Calculated properties

β-silicon nitride by PW91 -> orientationally averaged effective hole mass (harmonic average) 1.001 mₑ
h-boron nitride in P63/mmc, at 1.5 GPa by WC (remark: doubtful) -> orientationally averaged effective hole mass (harmonic average) 0.902 mₑ
NaSnClBr2 in P4/mmm by LDA -> orientationally averaged effective hole mass (harmonic average) 0.052 mₑ
CuGaSiO4 in Cc, +1% biaxial strain in the (001) plane, other dimensions held by PBE -> orientationally averaged effective hole mass (harmonic average) 3.112 mₑ, E_strain 1.440 meV per atom, mean in-plane stress σ∥ (positive = tensile) 1.921 GPa
MgZnGe2O6 in C2/c, on the lattice of MgZnSi2O6 by r²SCAN (remark: doubtful) -> orientationally averaged effective hole mass (harmonic average) 3.358 mₑ
ZnN2O6 in Pa-3 by PBEsol -> orientationally averaged effective hole mass (harmonic average) 3.451 mₑ
HgZn3S2Se2 in Amm2 by GLLB-SC -> orientationally averaged effective hole mass (harmonic average) 0.279 mₑ
Pb2ZrSnO6 in Pmm2, +0.75% uniaxial strain along [100] by PBE (remark: doubtful) -> orientationally averaged effective hole mass (harmonic average) 1.745 mₑ
ScAlO3 in C2/m, +1.5% biaxial strain in the (001) plane by PBEsol -> orientationally averaged effective hole mass (harmonic average) 2.181 mₑ, E_strain 4.930 meV per atom, mean in-plane stress σ∥ (positive = tensile) 4.917 GPa
forsterite (magnesium orthosilicate), +0.8% uniaxial strain along [100] by r²SCAN -> orientationally averaged effective hole mass (harmonic average) 2.183 mₑ, E_strain 0.293 meV per atom, uniaxial stress σ (positive in tension) 1.425 GPa
thallium lead iodide in Cmcm, +1.5% shear strain between [001] and [100] by LDA -> orientationally averaged effective hole mass (harmonic average) 0.763 mₑ
21R-silicon carbide by PBEsol -> orientationally averaged effective hole mass (harmonic average) 0.622 mₑ [measured: SiC (phase not stated): hole mass 1 m_e (mean value)]